First-principles data

A Zn atom (bonded to 2 C, and to 2 Cu of the surface) of intact adsorbed ZnEt2 on adsorbate-free Cu(111) (adsorbed at a surface density of 0.67 × 10¹⁴ per cm²) was studied in r2SCAN+rVV10 (remark: at best metastable, as a reacted form is lower), where its d(Zn–C) equals 1.99 Å, its smallest r(Zn–Cu) to a substrate atom equals 2.46 Å, its d_max(Zn–Cu) to the surface equals 2.47 Å and its vertical distance above the highest heavy atom of the adsorbate-free surface equals 2.1 Å.